- a-GaZnO (Ga:Zn = 5:1), O atom (bonded to 2 Ga and 1 Zn at 1.85 to 2.02 Å), melt-quench model no. 1, without defects: HSE06 on r2SCAN geometries (remark: such values missed their lab check; a learned potential made the glass) electric quadrupole coupling constant C_Q of the O-17 nucleus 6.14 MHz
- gaseous Ru(O2CH), name: (formato)ruthenium: binary-encounter-Bethe (BEB) theory on Hartree-Fock orbitals with an ωB97M-V threshold (remark: not checked against measurements; Hartree-Fock's electronic state may differ from DFT's) electron-impact ionization rate constant (Maxwellian EEDF, Te = 2 eV) 3.8e-16 m³/s, electron-impact ionization rate constant (Maxwellian EEDF, Te = 3 eV) 2.6e-15 m³/s, electron-impact ionization rate constant (Maxwellian EEDF, Te = 5 eV) 1.5e-14 m³/s, electron-impact ionization rate constant (Maxwellian EEDF, Te = 10 eV) 7.4e-14 m³/s
- OCH3(ads) on clean Cu(111), coverage 1.14 × 10¹⁴ cm⁻², molecular state: r2SCAN+rVV10 d_min(O_ads-Cu_surf) 2.00 Å, largest C-O bond length change upon adsorption 0.070 Å, largest C-H bond length change upon adsorption -0.016 Å
- gaseous SeCl(NHMe), name: chloro(methylamido)selenium: binary-encounter-Bethe (BEB) theory on Hartree-Fock orbitals with an ωB97M-V threshold (remark: not checked against measurements) electron-impact ionization rate constant (Maxwellian EEDF, Te = 2 eV) 4.2e-16 m³/s, electron-impact ionization rate constant (Maxwellian EEDF, Te = 3 eV) 3e-15 m³/s, electron-impact ionization rate constant (Maxwellian EEDF, Te = 5 eV) 1.8e-14 m³/s, electron-impact ionization rate constant (Maxwellian EEDF, Te = 10 eV) 8.8e-14 m³/s
- Ti_Hf in an amorphous-HfO2 stack with Ti3AlC(001) electrodes on both sides, mixed Al/O site (1 Al, 5 O), 2.2 Å from the electrode's outermost plane at interface 1, 7.2×10¹³ cm⁻²: GGA-PBEsol (remark: one site in one model; includes a wider rearrangement of the stack; not checked against measurements) formation energy at the electrode's Fermi level (against hcp Ti and hcp Hf) 0.84 eV
- amorphous Si3N4 with 4.3×10¹⁴ cm⁻² NH2 and 4.3×10¹⁴ cm⁻² NH, reaction RuO4 → RuO4* (in which the surface's Si-N bond parts) at a full inhibitor layer of trichloro(propyl)silane (bound by Si(nPr)Cl3 + H* → SiC3H7Cl2* + HCl; 2.6 per nm²), less one molecule per cell,, 1.16 nm² supercell, gas pressure 10 Pa: transition-state theory on optB88-vdW//r2SCAN+rVV10 (remark: not checked against measurements; a structure isn't fully relaxed; from a constrained structure, not a true saddle; its edge-sharing tetrahedra may be unusually reactive; its electronic state is in doubt; one patch of a glass that a learned potential made; the final products' energy is unknown; the slab has a lower form; with estimated vibrations) base-10 logarithm of the per-site net rate in s⁻¹ at 150 °C, assuming no competing reactions -35.7, base-10 logarithm of the per-site net rate in s⁻¹ at 250 °C, assuming no competing reactions -28.8, base-10 logarithm of the per-site net rate in s⁻¹ at 350 °C, assuming no competing reactions -24.0
- a-InZnO (In:Zn = 1:3), Zn atom (bonded to 4 O; 3.83 Å from the defect) at an O vacancy (charge +2; the missing O was bonded to 2 In and 1 Zn; nearest metals In at 2.3 Å, Zn at 2.3 Å, In at 2.7 Å, Zn at 2.8 Å and Zn at 2.9 Å): HSE06 on r2SCAN geometries (remark: such values missed their lab check; a learned potential made the glass; the sign means little, as η is near 1) ⁶⁷Zn quadrupole coupling C_Q (eQV_zz/h) 18.9 MHz
- hydroxyl-covered α-Al2O3(0001) surface bearing 15.3 bridging OH groups nm⁻², reaction O-MoF5* + H2O → O-MoF4(OH)* + HF (co-reactant's ligand exchange; following O-H* + MoF6 → O-MoF5* + HF; the grafted Mo is bonded to one O of the surface), surface cell area 1.37 nm²: ωB97M-V//r2SCAN+rVV10 (remark: not checked against measurements) ΔE_ads before reaction (negative if bound) -0.66 eV, reaction energy at the most stable site found, from separated reactants to separated products 0.12 eV, reaction energy to the adsorbed product state, referenced to the separated reactants, before desorption -0.50 eV
- amorphous InGaZnO_x (In/Ga/Zn molar ratio 10/1/1), Ga atom (bonded to 4 O; 3.01 Å from the defect) at interstitial H (charge +1; as a hydroxyl; nearest metals In at 2.6 Å, In at 2.7 Å, In at 2.8 Å, Ga at 3.0 Å and In at 3.2 Å): HSE06 on r2SCAN geometries (remark: such values missed their lab check; a learned potential made the glass) ⁷¹Ga NMR quadrupolar coupling parameter C_Q 16.5 MHz
- monoclinic ZrO2 (P21/c), aluminum substituting for zirconium (Al_Zr), charge -1, atom: O with 3 Zr at 2.06 to 2.12 Å, 2.8 Å from the defect: HSE06 ΔSCF on r2SCAN geometries (remark: such values missed their lab check) ΔEB(O 1s) relative to the same site in the perfect lattice -0.83 eV, O 1s XPS chemical shift vs. the mean of all oxygen sites in the defect-free crystal -0.58 eV
- A15 Mo3Sn (Pm-3n), (111) single crystal, in-plane transport perpendicular to [10-1], fully diffuse surface scattering (p = 0): r2SCAN + a Boltzmann size-effect model (remark: not checked against measurements; its bulk resistivity comes from a calculation that missed its lab check) electrical resistivity at T = 295 K for a square cross-section interconnect line with 5 nm width 36.0 μΩ cm, electrical resistivity at T = 295 K for a square cross-section interconnect line with 10 nm width 26.4 μΩ cm, electrical resistivity at T = 295 K for a square cross-section interconnect line with 20 nm width 21.8 μΩ cm
- GeSi3 (P-4m2), niobium substituting for germanium (Nb_Ge), atomically ordered alloy: r2SCAN with HSE06 band edges (remark: this method missed its lab check) most positive stable charge state 1 e, lowest stable charge state -1 e
- neutral complex [Co(OH)3(H2O)3] in water, singlet octahedral complex: ωB97M-V/SMD//B3LYP-D4 with no outer waters HOMO energy -9.851 eV, lowest unoccupied MO energy (orbital may be spatially diffuse) 0.655 eV, solvation free energy (continuum model) -155.0 kJ mol⁻¹, net dipole moment 7.69 D
- SiHCH2CHCH2* → CH2CHCH2* + SiH* on Ni/Si-terminated NiSi(111): r2SCAN+rVV10//rev-vdW-DF2 (remark: not checked against measurements; the surface itself rearranges) ΔE_rxn (species adsorbed separately) -1.01 eV
- single Sn atom on freestanding pristine monolayer 1T-TiS2: RPBE on r2SCAN+rVV10 geometries (remark: the same calculation in r2SCAN+rVV10 missed its lab check) depth of the deepest binding site below the free-atom energy (positive if bound) 2.89 eV, saddle-point energy for permeation relative to the free atom 1.19 eV
- cobalt at a Σ5 coincidence-site-lattice symmetric tilt boundary in fcc Rh, (210) plane and [001] tilt axis, on Rh sites, solute coverage 3.1 atoms/nm²: r2SCAN + Landauer transport (remark: this method missed its lab check on pure metals' clean boundaries; what a magnetic solute adds depends strongly on the functional; may not be converged) spin-resolved specific resistance (spin up) 0.859 fΩ m², spin-down channel area-specific resistance 0.879 fΩ m²
- sinoite (Si2ON2), magnesium substituting for silicon (Mg_Si): r2SCAN with HSE06 band edges + a polaron self-interaction correction (remark: an unsure finite-size correction; a charge may not be stable; the host's gap may be too narrow; the carriers probably lie mostly on the host's atoms) trap level Et − Ev (2-/-) 2.51 eV, trap depth Ec − Et (2-/-) 4.11 eV
- fluorine interstitial (F_i) in a-In-Ga-Zn-O with In:Ga:Zn = 3:1:2, site occupied as fluoride at defect charge -1, In cations 2.09, 2.30 and 2.56 Å from F, electron chemical potential at the CBM, ½F2 reference state: HSE (remark: a learned potential made the glass; not checked against measurements; one site in one model) defect formation energy, q = -1 -2.69 eV
- an adlayer of RuCp on Ru/Si-terminated CsCl-type RuSi(110), 1.7 nm² cell: r2SCAN+rVV10//rev-vdW-DF2 (remark: not checked against measurements; a forced packing, past saturation) mean reaction energy per adsorbate for forming the adlayer from Ru(s), CH4(g) and H2(g), at 4.7 nm⁻² 6.67 eV
- magnesium-doped wurtzite ZnO (4.17% of cation sites), zero stress, one Zn46Mg2O48 SQS supercell, best unconstrained minimum-energy path found for switching 48 f.u.: LDA (remark: not checked against measurements) polarisation switching barrier 64.4 meV per formula unit
- crystalline Yb(C5H5)3, crystal of discrete molecules, P212121, 4 f.u. per primitive cell: r2SCAN+rVV10//rev-vdW-DF2 (remark: the same calculation in rev-vdW-DF2 missed its lab check on differences between like compounds) energy of sublimation in the static-lattice approximation 127.1 kJ mol⁻¹, ΔH_sub(298 K) 121.4 kJ mol⁻¹
- Ru atom occupying an W site in amorphous W64B20N16, arithmetic mean over sites: r²SCAN (remark: not checked against measurements; a learned potential made the glass) formation energy of the substitutional atom, bulk Ru and W references -0.23 eV
- H-adsorbed Ni(110) (θ = 17.7 H/nm², initially adsorbate-free surface), surface unit cell of 0.68 nm²: rev-vdW-DF2//r2SCAN+rVV10 (remark: its electronic state is in doubt; r2SCAN+rVV10 missed its lab check on level shifts) work function (WF) 5.40 eV, work function change relative to the unmodified surface 0.62 eV
- (2×1) Si(001) with H termination everywhere else, band of the scissor of SiH2 bonded to C and Ge (one mode per cell) at the reacting site after the step SiH3CH3(g) → SiH2CH3* + H* (at the two atoms of one dimer (bare Ge and bare Ge)), 2.4 nm² supercell: r2SCAN+rVV10 (remark: the product may have lower forms) harmonic frequency ω 938 cm-1, harmonic band position after H → D exchange 688 cm-1